Computed values

Task: estimate the GGA-PBEsol result for a Li_Sn center in rutile tin dioxide (charge state -3).
Answer: distance from Li to O (the 2 nearest O) 2.09 Å, stretching force constant between Li and O (the 2 nearest O) 0.3 eV/Å², distance from Li to O (the 3rd to 6th nearest O) 2.14 Å and stretching force constant between Li and O (the 3rd to 6th nearest O) -0.1 eV/Å²

Task: estimate the r²SCAN result for a Li_Zn center in ZnInGaO₄ (indium gallium zinc oxide) (space group R3m, #160) (ordered model, q = -1).
Answer: distance from Li to O (the nearest O) 1.99 Å, stretching force constant between Li and O (the nearest O) 1.4 eV/Å², distance from Li to O (the 2nd to 4th nearest O) 2.02 Å, stretching force constant between Li and O (the 2nd to 4th nearest O) 1.0 eV/Å², distance from Li to O (the 5th nearest O) 2.55 Å and stretching force constant between Li and O (the 5th nearest O) -0.8 eV/Å²